Simulation summary

W2TaTi [Pmmm] by EAM (force field) => G_VRH 95.96 GPa, VRH Young's modulus 249.7 GPa, Poisson's ratio from the Hill-averaged bulk and shear moduli 0.301, longitudinal sound velocity v_l (polycrystalline) 4.773 km/s, transverse wave speed c_T in a polycrystalline solid 2.546 km/s, θ_D^el 331.1 K